First-principles data

1. Zn2MgS3 (I-4m2, No. 119): DFT-PBEsol D_calc 3.424 g cm⁻³, ⟨d_NN⟩ 2.348 Å, lattice parameter along the a axis 3.849 Å, length of lattice vector c 16.44 Å, avg. NN distance at the S site (4 neighbors) 2.363 Å
2. V5Te4 (I4/m): DFT-r2SCAN (remark: doubtful) DOS near E_F (about ±0.2 eV) 0.231 states/eV per atom, spin polarization around the Fermi energy 10.15 %, maximum site-projected spin moment 2.418 μ_B
3. NbZr4CN4 (R3m, No. 160): DFT-r2SCAN DOS near E_F (about ±0.2 eV) 0.316 states/eV per atom
4. Cu2PtAg (P2/c, No. 13), (001)-plane biaxial strain: -1%: DFT-r2SCAN lattice parameter along the a axis 4.487 Å, unit-cell parameter b 5.520 Å, length of lattice vector c 4.805 Å, D_calc 12.77 g cm⁻³, ⟨d_NN⟩ 2.619 Å, shortest center-to-vertex distance in the Pt coordination polyhedron 2.605 Å
5. PdNiPtSi2 (Pmc21), -1.2% biaxial strain in the (100) plane: DFT-r2SCAN DOS near E_F (about ±0.2 eV) 0.134 states/eV per atom, ΔE vs. the undeformed cell 2.031 meV atom⁻¹, average in-plane normal stress (+ tensile, − compressive) -2.034 GPa
6. Zr3TiS6Se2 (R-3m, No. 166): DFT-r2SCAN D_calc 3.950 g cm⁻³, ⟨d_NN⟩ 2.523 Å, lattice parameter along the a axis 7.501 Å, length of lattice vector c 17.39 Å, avg. NN distance at the Zr site (6 neighbors) 2.606 Å
7. Nb4Se3S5 (Cm, No. 8), Cm configuration, 58% heteroatomic pairs: HSE06+D3(BJ) (remark: doubtful: it includes the strain energy of another functional's geometry) heat of formation -1.09 eV atom⁻¹
8. GaInYN3 (Imm2, No. 44): DFT (LDA) (remark: doubtful: it includes the strain energy of another functional's geometry) heat of formation -0.73 eV atom⁻¹